{"compound": "La2O2Se", "space_group": "P-3m1", "method": "DFT (r2SCAN)", "square root of the per-axis mean-square displacement (MSD) of La at 0 K [Å]": 0.032, "square root of the per-axis mean-square displacement (MSD) of O at 0 K [Å]": 0.059, "square root of the per-axis mean-square displacement (MSD) of Se at 0 K [Å]": 0.041}
{"compound": "Sc4SiSe3", "space_group": "I4/mmm", "method": "DFT (r2SCAN)", "square root of the per-axis mean-square displacement (MSD) of Sc at 0 K [Å]": 0.048, "square root of the per-axis mean-square displacement (MSD) of Si at 0 K [Å]": 0.048, "square root of the per-axis mean-square displacement (MSD) of Se at 0 K [Å]": 0.040}
{"compound": "Ca6MnO8", "space_group": "Fm-3m", "method": "r2SCAN+U", "square root of the per-axis mean-square displacement (MSD) of Ca at 0 K [Å]": 0.045, "square root of the per-axis mean-square displacement (MSD) of Mn at 0 K [Å]": 0.035, "square root of the per-axis mean-square displacement (MSD) of O at 0 K [Å]": 0.055}
{"compound": "CaGa2Se2S2", "space_group": "Cccm", "method": "DFT (r2SCAN)", "square root of the per-axis mean-square displacement (MSD) of Ca at 0 K [Å]": 0.063, "square root of the per-axis mean-square displacement (MSD) of Ga at 0 K [Å]": 0.044, "square root of the per-axis mean-square displacement (MSD) of Se at 0 K [Å]": 0.044, "square root of the per-axis mean-square displacement (MSD) of S at 0 K [Å]": 0.055}
{"compound": "BiZn2VO6", "space_group": "P-1", "method": "DFT (r2SCAN)", "square root of the per-axis mean-square displacement (MSD) of Bi at 0 K [Å]": 0.032, "square root of the per-axis mean-square displacement (MSD) of Zn at 0 K [Å]": 0.045, "square root of the per-axis mean-square displacement (MSD) of V at 0 K [Å]": 0.039, "square root of the per-axis mean-square displacement (MSD) of O at 0 K [Å]": 0.061}
{"compound": "Ba2N2I", "space_group": "C2/c", "method": "r2SCAN+rVV10", "square root of the per-axis mean-square displacement (MSD) of Ba at 0 K [Å]": 0.040, "square root of the per-axis mean-square displacement (MSD) of N at 0 K [Å]": 0.063, "square root of the per-axis mean-square displacement (MSD) of I at 0 K [Å]": 0.044}
{"compound": "vacancy-ordered double perovskite Cs2HfI6", "method": "r2SCAN+rVV10", "square root of the per-axis mean-square displacement (MSD) of Cs at 0 K [Å]": 0.056, "square root of the per-axis mean-square displacement (MSD) of Hf at 0 K [Å]": 0.039, "square root of the per-axis mean-square displacement (MSD) of I at 0 K [Å]": 0.051}
{"compound": "Na8TiAs4", "space_group": "Fd-3m", "method": "DFT (r2SCAN)", "square root of the per-axis mean-square displacement (MSD) of Na at 0 K [Å]": 0.075, "square root of the per-axis mean-square displacement (MSD) of Ti at 0 K [Å]": 0.044, "square root of the per-axis mean-square displacement (MSD) of As at 0 K [Å]": 0.046}
{"compound": "CsK4I5", "space_group": "Immm", "method": "r2SCAN+rVV10", "square root of the per-axis mean-square displacement (MSD) of Cs at 0 K [Å]": 0.052, "square root of the per-axis mean-square displacement (MSD) of K at 0 K [Å]": 0.071, "square root of the per-axis mean-square displacement (MSD) of I at 0 K [Å]": 0.054}
{"compound": "Y2TeO6", "space_group": "P212121", "method": "DFT (r2SCAN)", "square root of the per-axis mean-square displacement (MSD) of Y at 0 K [Å]": 0.035, "square root of the per-axis mean-square displacement (MSD) of Te at 0 K [Å]": 0.028, "square root of the per-axis mean-square displacement (MSD) of O at 0 K [Å]": 0.056}
{"compound": "Li2MnF5", "space_group": "C2/c", "method": "r2SCAN+U", "square root of the per-axis mean-square displacement (MSD) of Li at 0 K [Å]": 0.093, "square root of the per-axis mean-square displacement (MSD) of Mn at 0 K [Å]": 0.042, "square root of the per-axis mean-square displacement (MSD) of F at 0 K [Å]": 0.065}
{"compound": "SrZrTeO6", "space_group": "P312", "method": "DFT (r2SCAN)", "square root of the per-axis mean-square displacement (MSD) of Sr at 0 K [Å]": 0.042, "square root of the per-axis mean-square displacement (MSD) of Zr at 0 K [Å]": 0.036, "square root of the per-axis mean-square displacement (MSD) of Te at 0 K [Å]": 0.031, "square root of the per-axis mean-square displacement (MSD) of O at 0 K [Å]": 0.057}
{"compound": "monoclinic Ag2CO3", "method": "DFT (r2SCAN)", "square root of the per-axis mean-square displacement (MSD) of Ag at 0 K [Å]": 0.049, "square root of the per-axis mean-square displacement (MSD) of C at 0 K [Å]": 0.055, "square root of the per-axis mean-square displacement (MSD) of O at 0 K [Å]": 0.067}
{"compound": "CaZrO3", "space_group": "R-3", "method": "DFT (r2SCAN)", "square root of the per-axis mean-square displacement (MSD) of Ca at 0 K [Å]": 0.046, "square root of the per-axis mean-square displacement (MSD) of Zr at 0 K [Å]": 0.033, "square root of the per-axis mean-square displacement (MSD) of O at 0 K [Å]": 0.056}
{"compound": "Zr6N", "space_group": "P-31m", "method": "DFT (r2SCAN)", "square root of the per-axis mean-square displacement (MSD) of Zr at 0 K [Å]": 0.037, "square root of the per-axis mean-square displacement (MSD) of N at 0 K [Å]": 0.054}
{"compound": "BaSnS3", "space_group": "Pnma", "method": "r2SCAN+rVV10", "square root of the per-axis mean-square displacement (MSD) of Ba at 0 K [Å]": 0.039, "square root of the per-axis mean-square displacement (MSD) of Sn at 0 K [Å]": 0.038, "square root of the per-axis mean-square displacement (MSD) of S at 0 K [Å]": 0.052}
{"compound": "Li3FeF6", "space_group": "Pna21", "method": "r2SCAN+U", "square root of the per-axis mean-square displacement (MSD) of Li at 0 K [Å]": 0.089, "square root of the per-axis mean-square displacement (MSD) of Fe at 0 K [Å]": 0.042, "square root of the per-axis mean-square displacement (MSD) of F at 0 K [Å]": 0.064}
{"compound": "SrBiO2Br", "space_group": "Cmcm", "method": "DFT (r2SCAN)", "square root of the per-axis mean-square displacement (MSD) of Sr at 0 K [Å]": 0.042, "square root of the per-axis mean-square displacement (MSD) of Bi at 0 K [Å]": 0.032, "square root of the per-axis mean-square displacement (MSD) of O at 0 K [Å]": 0.058, "square root of the per-axis mean-square displacement (MSD) of Br at 0 K [Å]": 0.053}
{"compound": "Ca4IrO6", "space_group": "R-3c", "method": "DFT (r2SCAN)", "square root of the per-axis mean-square displacement (MSD) of Ca at 0 K [Å]": 0.047, "square root of the per-axis mean-square displacement (MSD) of Ir at 0 K [Å]": 0.026, "square root of the per-axis mean-square displacement (MSD) of O at 0 K [Å]": 0.058}
{"compound": "AgMgZnF6", "space_group": "C2/c", "method": "DFT (r2SCAN)", "square root of the per-axis mean-square displacement (MSD) of Ag at 0 K [Å]": 0.038, "square root of the per-axis mean-square displacement (MSD) of Mg at 0 K [Å]": 0.052, "square root of the per-axis mean-square displacement (MSD) of Zn at 0 K [Å]": 0.044, "square root of the per-axis mean-square displacement (MSD) of F at 0 K [Å]": 0.064}
{"compound": "Zr3AlN", "space_group": "Cmcm", "method": "DFT (r2SCAN)", "square root of the per-axis mean-square displacement (MSD) of Zr at 0 K [Å]": 0.034, "square root of the per-axis mean-square displacement (MSD) of Al at 0 K [Å]": 0.050, "square root of the per-axis mean-square displacement (MSD) of N at 0 K [Å]": 0.053}
{"compound": "Cs3Ba2USe6", "space_group": "C2/m", "method": "r2SCAN+rVV10", "square root of the per-axis mean-square displacement (MSD) of Cs at 0 K [Å]": 0.051, "square root of the per-axis mean-square displacement (MSD) of Ba at 0 K [Å]": 0.041, "square root of the per-axis mean-square displacement (MSD) of U at 0 K [Å]": 0.031, "square root of the per-axis mean-square displacement (MSD) of Se at 0 K [Å]": 0.047}
{"compound": "Bi3ScS6", "space_group": "R-3", "method": "r2SCAN+rVV10", "square root of the per-axis mean-square displacement (MSD) of Bi at 0 K [Å]": 0.038, "square root of the per-axis mean-square displacement (MSD) of Sc at 0 K [Å]": 0.049, "square root of the per-axis mean-square displacement (MSD) of S at 0 K [Å]": 0.057}
{"compound": "Cs3V2Br9", "space_group": "P63/mmc", "method": "r2SCAN+U+rVV10", "square root of the per-axis mean-square displacement (MSD) of Cs at 0 K [Å]": 0.051, "square root of the per-axis mean-square displacement (MSD) of V at 0 K [Å]": 0.048, "square root of the per-axis mean-square displacement (MSD) of Br at 0 K [Å]": 0.053}